Calculated properties

We ran HSE06@PBE on ordered ZnTe₀.₂₅S₀.₂₅Se₀.₅ [Cm] (+2.4% uniaxial strain along [010], other dimensions held) and found that its theoretical band gap is 1.79 eV.
When Al₂B₃N₃P₂ [R3m] is calculated with vdW-DF2, the theoretical band gap is 0.00 eV.